Calculated properties

We ran r²SCAN on double perovskite Ba₂MgWO₆ and found that its formation energy per atom is -3.0 eV/atom.
We ran PBEsol on CoP₃ (space group Im3̄) and found that its formation energy per atom is -0.6 eV/atom. In experiments on CoP3 (Im-3), the formation enthalpy is -48.9 kcal/mol (298 K).
We ran r2SCAN+rVV10, corrected for spin-orbit coupling on TiNiSb (space group F4̄3m) and found that its formation energy per atom is -0.6 eV/atom.
When La₁₀OSe₁₄ (space group I4₁/acd) is calculated with MS2, the formation energy per atom is -2.3 eV/atom.
We ran r²SCAN on BaH2 (space group Pnma) and found that its formation energy per atom is -0.6 eV/atom. Experimentally, it has a formation enthalpy of -172 kJ/mol (α, PbCl2 type, 298 K).
When BaAl₄Se₇ (space group Pc) is calculated with revPBE+D3, the formation energy per atom is -1.1 eV/atom.
When HgF₂ (space group Fm3̄m) is calculated with LDA, the formation energy per atom is -1.6 eV/atom. In the lab, it shows a formation enthalpy of -422.6 kJ/mol (cubic, 298 K).
We ran PBE+D3 on NbBr₅ (space group P1̄) and found that its formation energy per atom is -0.8 eV/atom. Experiment gives NbBr5 (monoclinic) a formation enthalpy of -556 kJ/mol (298 K).